Computed values

| Compound | Symmetry | Case | Theory | Remark | Result |
|---|---|---|---|---|---|
| RhCu2Al3 | No. 123 | lead atom occupying an aluminum lattice site (Pb_Al) (next to 6 Al, 4 Cu and 4 Rh), 1 out of 12 | r2SCAN-L | doubtful: it includes the strain energy of another functional's geometry | substitution energy 2.93 eV |
| Pd2Au2Ag3 | C2/m | (001) surface, 12.5 Å film | vdW-DF-C09 | - | DOS near E_F (about ±0.2 eV) 0.281 states/eV per atom |
| Co4PtNi | No. 25 | - | DFT-HSE06 | doubtful: it includes the strain energy of another functional's geometry | formation energy from the elements -0.14 eV/atom |
| Rh6NiAl5 | No. 65 | - | DFT-HSE06 | doubtful: it includes the strain energy of another functional's geometry | formation energy from the elements -1.22 eV/atom |
| Sb2SeTe2 | No. 62 | neutral interstitial selenium (Se_i), pure-element reservoirs, 40-atom supercell | DFT (LDA) | doubtful: it includes the strain energy of another functional's geometry | formation energy E_f 0.41 eV |
| Ag2SnSe2Te | Cm | As substituting for Te, 1 in 6 | DFT-HSE06 | doubtful: it includes the strain energy of another functional's geometry | substitution energy 1.12 eV |
| Mn4AlSnC2 | No. 187 | neutral missing aluminum atom (v_Al), 32-atom supercell | DFT-r2SCAN | not the ground state; doubtful | total spin moment per cell 41.34 Bohr magnetons |
| LiSr3IrO6 | No. 167 | ruthenium atom occupying an iridium lattice site (Ru_Ir), 1 out of 4 | DFT-r2SCAN | doubtful | substitution energy -1.21 eV |
| Ta4AlGe | I422 | (100) surface, 9.4 Å film | DFT-PBEsol | - | WF 3.90 eV |
| OsRu2Pd4 | C2/m | - | DFT-r2SCAN | - | DOS near E_F (about ±0.4 eV) 1.087 states/eV per atom; alloy formation enthalpy from the C2/m parent compounds Os3Pd4 and Ru3Pd4 -7.576 meV per atom |
| Cu4In3Sn3BiSb | Pm | - | DFT-HSE06 | doubtful: it includes the strain energy of another functional's geometry | formation energy from the elements 0.02 eV/atom |
| Sr4Ca2Pt3Li3 | P1 | - | DFT-HSE06 | - | volume 31.6 Å³/atom |
| MgMn2F6 | R-3 | (0001) surface, 5.1 Å film | DFT-PBEsol | - | ionization energy 5.78 eV |
| CoPt6Ni5 | No. 123 | - | DFT-PBEsol | - | DOS near E_F (about ±0.4 eV) 1.420 states/eV per atom; spin polarization ratio near the Fermi energy -40.35 %; largest on-site spin moment 1.974 Bohr magnetons |
| Ba2Zn3HgAl2Ge2 | C2 | - | SG4 | - | DOS near E_F (about ±0.4 eV) 0.337 states/eV per atom |
| SrIrBN | P4/nmm | (100) surface, 13.1 Å film | DFT-r2SCAN | - | WF 3.54 eV |
| Zr4Zn2S | No. 12 | (100) face, d_slab = 8.9 Å | DFT-PBEsol | - | surface energy per unit area 1.93 J/m2 |
| Ge8SSe2Te5 | No. 6 | neutral tellurium-on-selenium antisite (Te_Se) (3-fold site), pure-element reservoirs, 32-atom supercell | DFT-HSE06 | - | formation energy E_f 0.25 eV |
| Nb2AlC MAX phase | - | silver atom occupying an aluminum lattice site (Ag_Al), 1 out of 8 | DFT-PBEsol | doubtful | substitution energy 1.44 eV |
| ZrRuCoGa | F-43m | (110) surface, 10.8 Å film | DFT (LDA) | - | DOS near E_F (about ±0.2 eV) 0.593 states/eV per atom |
| WPt9Cu2 | P4/mmm | - | HISS | - | DOS near E_F (about ±0.4 eV) 0.569 states/eV per atom |
| Co4NiSi10 | No. 139 | manganese atom occupying a cobalt lattice site (Mn_Co) (site 1 of 2), with 12.5% manganese | DFT-PBEsol | - | DOS near E_F (about ±0.4 eV) 0.390 states/eV per atom; spin polarization ratio near the Fermi energy -6.44 % |
| WMoSe2Te2 | No. 8 | nanosheet, 3 layers thick | HSE06+D3 | - | mean NN distance 2.573 Å; separation of the outermost nuclei along the surface normal 17.55 Å; average spacing between adjacent layers 6.958 Å |
| TiNbW4N6 | No. 25 | carbon atom occupying a nitrogen lattice site (C_N) (site 1 of 4), 1 out of 12 | HSE03+SOC | - | DOS near E_F (about ±0.4 eV) 0.326 states/eV per atom |
| BaZn3P3 | No. 223 | neutral missing phosphorus atom (v_P), pure-element reservoirs, 28-atom supercell | MACE-MPA-0 (machine-learned potential) | - | formation energy E_f 0.67 eV |
| MgSnP | No. 166 | (0001) face, d_slab = 9.1 Å | DFT-r2SCAN | - | mean NN distance 2.550 Å; film thickness (nucleus to nucleus) 6.299 Å; shortest nearest-neighbor distance 2.535 Å |
| full-Heusler MnCo2Al | - | (110) face, d_slab = 6.0 Å | PBEsol+SOC | - | WF 4.77 eV |
| K2Hg2AsSb | No. 156 | neutral interstitial potassium (K_i), pure-element reservoirs, 24-atom supercell | DFT-r2SCAN | - | formation energy E_f 0.53 eV |
| PbMn2O6 | No. 162 | - | DFT-r2SCAN | not the ground state | net spin moment 0.67 μB per atom |
| MnPdS2 | No. 166 | (10-10) face, d_slab = 4.5 Å | HISS | - | calculated band gap 0.00 eV |
| Y3ZnAl2 | No. 164 | (10-10) face, d_slab = 4.4 Å | LDA (VWN) | - | DOS near E_F (about ±0.2 eV) 0.916 states/eV per atom |
| H-phase Ti2AlC | - | vanadium atom occupying a titanium lattice site, 1 out of 16 | DFT-r2SCAN | - | lattice constant a 3.046 Å; c-axis length 13.66 Å; average distance from the dopant site to its 3 nearest neighbors 2.030 Å; volumetric strain based on volume per atom -1.003 % |